Simulation summary

HSE06 predicts that PdPt3Cu4 (Im-3m) (remark: doubtful: it includes the strain energy of another functional's geometry) has a mixing energy relative to PdCu and PtCu in the Pm-3m structure of -4.807 meV atom⁻¹.
N12 gives PdPtCu<sub>2</sub> intermetallic (No. 123) (remark: doubtful: it includes the strain energy of another functional's geometry) a mixing energy relative to PdCu and PtCu in the Pm-3m structure of -10.32 meV atom⁻¹.
LDA gives Pd<sub>3</sub>PtCu<sub>4</sub> intermetallic (No. 229) (remark: doubtful: it includes the strain energy of another functional's geometry) a mixing energy relative to PdCu and PtCu in the Pm-3m structure of -8.417 meV atom⁻¹.